formula & case & theory & remark & net Bader charge per unit area of the lower TaSi2 [e/nm²] & Q_Bader/A of the TiN [e/nm²] & net Bader charge per unit area of the upper TaSi2 [e/nm²] \\
\hline
C40 TaSi2(0001) / 7 atomic planes of N-terminated rock-salt TiN(111) / C40 TaSi2(0001) junction & stack listed bottom to top, 3:7:3 surface unit cells, maximum strain 3%, twist between close-packed rows of successive crystals 17° then 17° & r2SCAN & an idealized interface & 10.3 & -20.6 & 10.3 \\